Compound; Space group; Method; Calculated band gap [eV]
EuZn2Si2; Fmmm; BLYP+U+SOC; 0.00